DFT results

* amorphous InGaO_x (In/Ga = 1/5), In atom (bonded to 5 O; 3.08 Å from the defect) at an O vacancy (charge 0; the missing O was bonded to 3 Ga; nearest metals Ga at 1.5 Å, Ga at 1.6 Å, Ga at 2.3 Å, In at 3.1 Å and Ga at 3.4 Å): HSE06 on r²SCAN geometries (remark: such values missed their lab check, which had only other elements; a learned potential made the glass) C_Q(¹¹⁵In) -201 MHz
* polar orthorhombic HfO2 (space group 29) with cation-site Al at 6.25% and compensating O vacancies on 1.56% of the O sublattice, (001) film at -3% biaxial strain, one quasi-random Hf30Al2O63 cell, uniform polarization reversal with oxygen crossing the cation planes, through Pbcm: r2SCAN (remark: the same calculation in r2SCAN+rVV10 missed its lab check; real films switch at far lower fields) homogeneous-switching coercive field from the path's steepest slope, forward 18.0 MV/cm, backward intrinsic coercive field (maximum-slope estimate from the switching path) 14.0 MV/cm
* the reaction SiHSiH* → 2 SiH* on Ru(10-11): harmonic transition-state theory on RPBE//rev-vdW-DF2 (remark: an adsorbate has partly split) lg(k_fwd/s⁻¹) at 200 °C 5.0, lg(k_fwd/s⁻¹) at 300 °C 6.4, lg(k_fwd/s⁻¹) at 400 °C 7.3
* gas-phase electron-impact dissociative ionization e + HfCl4(C2H4) → HfCl3(C2H4)⁺ + Cl + 2e: B2GP-PLYP-D3(BJ)//ωB97X-D3(BJ) (remark: not checked against measurements) thermodynamic threshold energy at 0 K 11.25 eV
* a-Ta2O5 slab with 4.7 surface OH per nm², reaction aniline → NHPh* + H* (by N-H scission), 1.27 nm² cell, gas at 10 Pa: transition-state theory on HSE06-D3(BJ)//r²SCAN+rVV10 (remark: r2SCAN+rVV10 missed its lab check on sticking probabilities; one patch of a glass that a learned potential made; the slab has a lower form; with estimated vibrations) lg(k/s⁻¹) for the reaction starting from the adsorbed state, 250 °C -0.4
* gaseous W(C6H6)2: ωB97M-V//PBE0-D3(BJ) ground-state spin multiplicity (2S+1) 1
* hafnon (HfSiO4), N_O, charge 0, spin 1/2, about Cs symmetry, nucleus: O with 1 Si at 1.63 Å and 2 Hf at 2.11 to 2.28 Å, 2.82 Å from the atom with the most spin, mean of 2 alike: HSE06 principal component of A(¹⁷O) with the smallest absolute value -4.19 MHz, ¹⁷O A-tensor eigenvalue of intermediate magnitude -4.31 MHz, ¹⁷O A-tensor eigenvalue of largest magnitude -15.5 MHz, core-polarization contribution to the ¹⁷O isotropic hyperfine coupling constant 2.78 MHz
* Ir(111) clean surface, reaction Ni(CO)4 → Ni(CO)3* + CO* (dissociative adsorption), 1.02 nm² cell: r²SCAN+rVV10 (remark: this method missed its lab check on barriers) E_a (relative to the adsorbed state) 0.02 eV, apparent barrier referenced to separated reactants -4.00 eV, activation energy for the back reaction 0.48 eV